First-principles data

| Crystal | Case | Method | Remark | Effective coordination number in cation layer 7 (counted from the face with the higher vacuum level) | Effective coordination number in cation layer 8 (counted from the face with the higher vacuum level) |
|---|---|---|---|---|---|
| freestanding (111)-oriented monoclinic Hf0.5Zr0.5O2 (P21/c) thin film with a thickness of 8 cation layers | alternately stacked Hf and Zr planes, 2 F replacing one O at a coverage of 4 substitution(s) per 49 Å² cell on each face | r²SCAN+rVV10 | not checked against measurements | 6.7 | 6.3 |